RPBE run on RuSi (space group Pm-3m), sheared along [001] on (110) with all other stress components relaxed to a constant 2 GPa hydrostatic tension, stress and strain in excess of their hydrostatic values (remark: not checked against measurements; in r2SCAN an instability sets in before the peak) finished: ideal shear strength (first peak of the true stress) = 13.7 GPa, engineering shear strain at the peak stress = 28 %
B3LYP-D4/C-PCM run on intermediate in the aqueous oxidation of the Si-C bond of Si(OH)2F-CH3 (a cluster model of a low-k organosilicate) by peracetic acid, 3 further explicit waters, etchant at 1 mol/L, multistep oxidation; at this point: adduct finished: Si-C distance (bond to the leaving group) = 1.869 Å
LAK on r²SCAN geometries run on amorphous Ga-Zn oxide (Ga:Zn = 1:5), Zn atom (bonded to 5 O at 1.99 to 2.25 Å), defect-free, quenched sample 3 (remark: such values missed their lab check; a learned potential made the glass) finished: quadrupole coupling C_Q of ⁶⁷Zn = 25.6 MHz
HSE06-D3(BJ)//r²SCAN+rVV10 run on α-cristobalite SiO2(101) with 4.9 single silanols per nm², reaction O-SiF3* + H2O → O-SiF2(OH)* + HF (co-reactant's ligand exchange; following O-H* + SiF4 → O-SiF3* + HF; the grafted Si is bonded to one O of the surface), 1.63 nm² cell finished: lowest unoccupied level of the slab (after the step, with any gaseous product gone, relative to vacuum) = -1.53 eV
ωB97M-V/SMD//B3LYP-D4 run on aqueous-phase scission of the aluminum–arsenic bond in Al(OH)2(H2O)-AsH2 (a molecular model for AlAs) by HCl, with 3 extra waters treated explicitly, 1 mol L⁻¹ preassembled etchant, direct pathway involving no adduct (remark: this method missed its lab check; includes the metal's uptake of water; the metal may hold too few waters) finished: Gibbs energy of the reactant complex relative to the separated reactants (25 °C) = -25.3 kJ/mol, Gibbs energy of the first transition state relative to the separated reactants (H transfer, 25 °C) = 20.5 kJ/mol, Gibbs energy of the intermediate relative to the separated reactants (with the bond whole and no new group other than water on the metal, 25 °C) = -66.9 kJ/mol, Gibbs energy of the second transition state relative to the separated reactants (Al-Cl forms and Al-As breaks, 25 °C) = -37.4 kJ/mol, Gibbs energy of the product complex relative to the separated reactants (25 °C) = -98.1 kJ/mol
r²SCAN run on polar o-HfO2 with 12.5% of the cations replaced by Sc and 3.12% of the O sites left vacant as compensation, biaxially strained (0%) (001) film, single Hf28Sc4O62 SQS, coherent polarization reversal through the tetragonal structure (remark: not checked against measurements; the tetragonal structure is distorted) finished: switching barrier = 59.8 meV per formula unit, energy of the reversed state relative to the start, with the dopants left in place = 23.4 meV per formula unit, spontaneous polarization (half the charge switched along c) = 41.8 μC/cm²
optB88-vdW//rev-vdW-DF2 run on AlCl3 on Al-terminated γ-TiAl(110) with 6.6 I nm⁻² preadsorbed, 1.37 nm² surface supercell (remark: the same calculation in rev-vdW-DF2 missed its lab check on clean surfaces; the surface itself rearranges; may include a further rebuilding of the surface) finished: adsorption energy (negative if bound) = -0.91 eV
HSE06 on r²SCAN geometries run on amorphous gallium zinc oxide with an atomic Ga:Zn ratio of 5:1, Ga atom (bonded to 4 O; 3.76 Å from the defect) at interstitial H (charge +1; as a hydroxyl; nearest metals Ga at 2.4 Å, Ga at 2.5 Å, Ga at 2.5 Å, Zn at 3.0 Å and Ga at 3.1 Å) (remark: such values missed their lab check; a learned potential made the glass; the sign means little, as η is near 1) finished: quadrupole coupling C_Q of ⁷¹Ga = -31.3 MHz